Calculated properties

P63mc 4H-SiC with 2.08% Ga occupancy of the C sublattice (1.0×10²¹ cm⁻³) (periodic array of neutral dopants, site beside 4 Si (hexagonal), at the undoped r2SCAN lattice, site symmetry 3m, no spin-orbit coupling) was studied in HSE06 on r2SCAN geometries (remark: not checked against measurements; another form is close in energy, and other methods may prefer it; the valence band edge is ill-defined), where its calculated mean energy of the lowest minority-spin Ga p level in the gap (above the valence band edge) equals 0.76 eV, its calculated bottom of the lowest minority-spin Ga p level in the gap (above the valence band edge) equals 0.75 eV, its calculated top of the lowest minority-spin Ga p level in the gap (above the valence band edge) equals 0.77 eV, its filling of the lowest minority-spin Ga p level in the gap equals 100 % and its share on Ga of the lowest minority-spin Ga p level in the gap equals 30 %.
Within r2SCAN, a nearest-neighbor Cu_Zn–Vac_Zn pair in wurtzite ZnO in #186 (in the lowest form on its migration path) (remark: a rival form or path lies close; not checked against measurements) is found to have a relaxation volume (charge -2, Fermi level at the valence band top) of -0.5 Å³ and a relaxation volume (charge -2, Fermi level at the conduction band bottom) of -3.8 Å³.
Within r2SCAN ΔSCF on r2SCAN+rVV10 geometries, a C atom (in C9H24NO3Si, which has no bond to the surface; bonded to 2 H, O and C; 4.1 Å above the adsorbate-free surface's top heavy atom; one of 2 alike) of reacted (3-aminopropyl)triethoxysilane (turned into C9H24NO3Si (with H from the slab, with no bond to the surface)) on Ru(0001), with a full layer of H in fcc hollows (coverage 0.63 per nm²) (remark: not checked against measurements; other products may be lower) is found to have an initial-state part of the C 1s shift (relative to C bonded to 2 H, O and C in gaseous APTES, after adding the adsorbate-free surface's work function) of 1.79 eV.
Within r2SCAN, a doubly H-occupied O vacancy in amorphous indium zinc oxide (In/Zn = 1/1) (remark: a learned potential made the glass; not checked against measurements) is found to have a standard deviation over sites of the lowest single-hop barrier (charge 0, H moves among the metals) of 0.24 eV.